Computed values

r2SCAN gives the 193Ir Mössbauer spectrum of Y3Rh2Ir7 in R-3m a mean isomer shift against Ir metal of 1.15 mm/s.

r2SCAN gives the 193Ir Mössbauer spectrum of Ag3IrF8 in C2 a mean isomer shift against Ir metal of -1.42 mm/s.

r2SCAN predicts that the Mössbauer hyperfine parameters of 193Ir in Sr4CoIr3O12 in P-1, triclinic has a mean isomer shift against Ir metal of -0.79 mm/s.

r2SCAN predicts that the Mössbauer hyperfine parameters of 193Ir in Tb3Ir3Ga8 in Immm, orthorhombic has a mean isomer shift against Ir metal of -0.22 mm/s.

r2SCAN predicts that the Mössbauer hyperfine parameters of 193Ir in CrRh12Ir3 in P4/mmm, tetragonal has a mean isomer shift against Ir metal of 0.68 mm/s.

r2SCAN gives the 193Ir Mössbauer spectrum of Ru2Ir3 in P21/m a mean isomer shift against Ir metal of 0.39 mm/s.

r2SCAN predicts that the Mössbauer hyperfine parameters of 193Ir in La2TiIr3Ge4 in P-4m2, tetragonal has a mean isomer shift against Ir metal of 0.43 mm/s.

r2SCAN gives the Mössbauer hyperfine parameters of 193Ir in Ti3FeIr2GaAl2 in Amm2, orthorhombic a mean isomer shift against Ir metal of 1.26 mm/s.

r2SCAN predicts that the Mössbauer hyperfine parameters of 193Ir in Mg2Ir5BeB2 in P4/mbm, tetragonal has a mean isomer shift against Ir metal of -0.24 mm/s.

r2SCAN gives the Mössbauer hyperfine parameters of 193Ir in MgIr in Cmmm, orthorhombic a mean isomer shift against Ir metal of 0.04 mm/s.

r2SCAN predicts that the Mössbauer hyperfine parameters of 193Ir in GdIr2Si2 in P4/nmm, tetragonal has a mean isomer shift against Ir metal of 0.70 mm/s.

r2SCAN predicts that the 193Ir Mössbauer spectrum of FeIr3 in C2/m has a mean isomer shift against Ir metal of 0.32 mm/s.

r2SCAN gives the Mössbauer hyperfine parameters of 193Ir in Cr2FeIr9 in P4/mmm, tetragonal a mean isomer shift against Ir metal of 0.55 mm/s.

r2SCAN predicts that the 193Ir Mössbauer spectrum of Y3Zr7Ir4 in C2/m has a mean isomer shift against Ir metal of 2.39 mm/s.

r2SCAN gives the 193Ir Mössbauer spectrum of Rh2Ir3Cu in C2/c a mean isomer shift against Ir metal of 0.47 mm/s.

r2SCAN gives the 193Ir Mössbauer spectrum of Rh5Ir4Cu in P4/mmm a mean isomer shift against Ir metal of 0.51 mm/s.